At the PBE+D3(BJ) level, W3MoSe4Te4 [Pmm2] (-2% uniaxial strain along [001]) (remark: doubtful) shows a hole mass (harmonic mean over directions) of 0.571 m_e.
At the mBJ level, high-temperature Ru2Ge3 ((001) plane strained biaxially by +1.5%) (remark: doubtful: the gap is so narrow that the bands may be inverted) shows a hole mass (harmonic mean over directions) of 0.286 m_e.
According to PBEsol+D3(BJ), InGaAl2O6 [Cm] has a hole mass (harmonic mean over directions) of 3.200 m_e.
At the DFT-PBE level, MgSnZn2O4 [P-42m] (remark: doubtful) shows a hole mass (harmonic mean over directions) of 1.730 m_e.
According to DFT-PBEsol, Hf2ZrTiO8 [Cm] (under biaxial strain of -3% in the (010) plane, other dimensions fixed) has a hole mass (harmonic mean over directions) of 2.413 m_e, an energy relative to the unstrained cell of 36.46 meV/atom and a mean in-plane stress, positive in tension of -15.26 GPa.
At the DFT-PBEsol level, Ge2SiN4 [Cc] (-1.5% biaxial strain in the (001) plane, other dimensions held) (remark: doubtful) shows a hole mass (harmonic mean over directions) of 1.341 m_e and an energy relative to the unstrained cell of 8.994 meV/atom.
At the DFT (LDA) level, Ni2Cl3Br [C2/m] ((001) plane strained biaxially by +3%) shows a hole mass (harmonic mean over directions) of 1.136 m_e and a largest spin moment on one atom of 1.406 μB.
According to DFT-PBE, ZrO2 [P42/nmc] (+4.5% shear strain between [001] and [100]) (remark: doubtful) has a hole mass (harmonic mean over directions) of 1.642 m_e.
According to DFT-PBE, SnSiSe4 [C2] (remark: doubtful) has a hole mass (harmonic mean over directions) of 1.241 m_e.
According to DFT-PBEsol, Sn3Ge2SiN8 [Pm] (remark: doubtful) has a hole mass (harmonic mean over directions) of 1.609 m_e.
According to DFT (LDA), B4P2AsSb [Pmm2] has a hole mass (harmonic mean over directions) of 0.268 m_e, a shear modulus (Hill average) of 135.1 GPa, a Young's modulus (Hill average) of 309.9 GPa, a Poisson's ratio (Hill average) of 0.147 and a Vickers hardness (empirical estimate) of 20.40 GPa.
At the DFT (LDA) level, SnGe4Si7 [Cm] (+1.5% uniaxial strain along [010]) shows a hole mass (harmonic mean over directions) of 0.151 m_e.
According to DFT-PBE, Ga5AlP6 [Cm] ((001) plane strained biaxially by +2%) has a hole mass (harmonic mean over directions) of 0.235 m_e.
At the DFT-PBE level, PbMgFeH6 [F-43m] (at 8 GPa) shows a hole mass (harmonic mean over directions) of 1.361 m_e.
According to r2SCAN+D3(BJ), Ag3Bi2SbS6 [P-3m1] has a hole mass (harmonic mean over directions) of 0.287 m_e.
According to rVV10, GaAlB2As4 [Pmm2] (remark: doubtful) has a hole mass (harmonic mean over directions) of 0.645 m_e.
At the DFT-PBEsol level, a sheet of InBiSb4Se6Te3 (+4.8% biaxial strain in its plane) shows a hole mass (harmonic mean over directions) of 0.909 m_e, an energy relative to the unstrained cell of 28.91 meV/atom and a mean in-plane stress, positive in tension of 2.742 N/m.
According to RPBE, Al3AsSb2 [I-4m2] has a hole mass (harmonic mean over directions) of 0.204 m_e.
According to PBEsol+D3(BJ), In3Ga2AlP6 [Cm] has a hole mass (harmonic mean over directions) of 0.191 m_e.
According to PBE+D3(BJ), AlB5N6 [R32] (+2% biaxial strain in the (0001) plane) has a hole mass (harmonic mean over directions) of 1.028 m_e, an energy relative to the unstrained cell of 22.34 meV/atom and a mean in-plane stress, positive in tension of 18.02 GPa.
At the GFN1-xTB (tight binding) level, NbW2ReS8 [Pmm2] ([001] axis strained uniaxially by +1.6%) (remark: doubtful: it relaxed to a cell whose proportions differ from the given one's by over 8%) shows a hole mass (harmonic mean over directions) of 0.637 m_e, an energy relative to the unstrained cell of 2.016 meV/atom and a uniaxial stress, positive in tension of 2.404 GPa.
According to DFT (LDA), WMoSe3Te [P3m1] ([11-20] axis strained uniaxially by -2.25%) has a hole mass (harmonic mean over directions) of 1.280 m_e.
At the vdW-DF-cx level, Cs2Au4CdS4 [Ibam] shows a hole mass (harmonic mean over directions) of 1.683 m_e.
At the DFT-PBEsol level, ScIn3O6 [R3] ([11-20] axis strained uniaxially by -2%) (remark: doubtful) shows a hole mass (harmonic mean over directions) of 1.814 m_e.
According to DFT-PBEsol, VCoSi [F-43m] has a hole mass (harmonic mean over directions) of 0.693 m_e.
According to rev-vdW-DF2, cubic perovskite CaSnO3 [Pm-3m] (remark: doubtful) has a hole mass (harmonic mean over directions) of 1.052 m_e.
At the TPSS level, ScAl3O6 [P-3m1] (at 12 GPa) shows a hole mass (harmonic mean over directions) of 0.816 m_e.
According to DFT (LDA), GaAlAs2 [Cm] ([100] axis strained uniaxially by +1.6%) has a hole mass (harmonic mean over directions) of 0.133 m_e.
According to r2SCAN+rVV10, YSc2InN4 [I4/mmm] (remark: doubtful) has a hole mass (harmonic mean over directions) of 0.532 m_e.
At the DFT-PBE level, YGaAl2O6 [R32] (remark: doubtful) shows a hole mass (harmonic mean over directions) of 0.813 m_e.
According to DFT (r2SCAN), Sc2YInO6 [R3] (+1% biaxial strain in the (0001) plane) (remark: doubtful) has a hole mass (harmonic mean over directions) of 1.423 m_e.
At the MS2 level, CaBaSn2O6 [P4/mmm] (on the lattice of CaPbSn2O6) (remark: doubtful) shows a hole mass (harmonic mean over directions) of 1.806 m_e.